Calculated properties

## amorphous Y2O3, one H2 molecule, at one cell's bottleneck, in a ring of 5 Y and 5 O atoms, centred 1.3 Å from the nearest atom of the undisturbed glass, closest contact H to O 1.81 Å, at the transition state
r2SCAN+rVV10 results
remark: a learned potential made the glass; bonds of the glass change; for the intact gas, which may also react with the glass
highest harmonic normal-mode frequency of the gas species with the glass network fixed: 3670 cm^-1
2nd highest harmonic eigenfrequency of the guest with the glass immobilised: 1290 cm^-1
3rd largest harmonic wavenumber of the guest species with the host immobilized: 920 cm^-1
4th highest harmonic eigenfrequency of the guest with the glass immobilised: 750 cm^-1
5th highest harmonic eigenfrequency of the guest with the glass immobilised: 510 cm^-1

## non-crystalline GeO2, one He atom, at one cell's bottleneck, in a ring of 7 Ge and 7 O atoms, centred 2.27 Å from the nearest atom of the undisturbed glass, closest contact He to O 2.55 Å, at the transition state
r2SCAN+rVV10 results
remark: a learned potential made the glass
highest harmonic normal-mode frequency of the gas species with the glass network fixed: 310 cm^-1
2nd highest harmonic eigenfrequency of the guest with the glass immobilised: 200 cm^-1

## non-crystalline Na2Si2O5, one H2O molecule, at one cell's bottleneck, in a ring of 4 Na, 2 Si and 6 O atoms, centred 1.45 Å from the nearest atom of the undisturbed glass, closest contact H to O 1.53 Å, at the transition state
r2SCAN+rVV10 results
remark: a learned potential made the glass; bonds of the glass change; for the intact gas, which may also react with the glass; a lower path may be missing
highest harmonic normal-mode frequency of the gas species with the glass network fixed: 3790 cm^-1
2nd highest harmonic eigenfrequency of the guest with the glass immobilised: 2830 cm^-1
3rd largest harmonic wavenumber of the guest species with the host immobilized: 1570 cm^-1
4th highest harmonic eigenfrequency of the guest with the glass immobilised: 990 cm^-1
5th highest harmonic eigenfrequency of the guest with the glass immobilised: 660 cm^-1
6th highest harmonic eigenfrequency of the guest with the glass immobilised: 590 cm^-1

## non-crystalline MgAl2O4, one Ne atom, at rest in the deepest energy well of a single cell, centered 2.46 Å from the closest atom of the undisturbed matrix, with a closest contact of 2.58 Å between Ne and O
r2SCAN+rVV10 results
remark: a learned potential made the glass
highest harmonic normal-mode frequency of the gas species with the glass network fixed: 250 cm^-1
2nd highest harmonic eigenfrequency of the guest with the glass immobilised: 180 cm^-1
3rd largest harmonic wavenumber of the guest species with the host immobilized: 90 cm^-1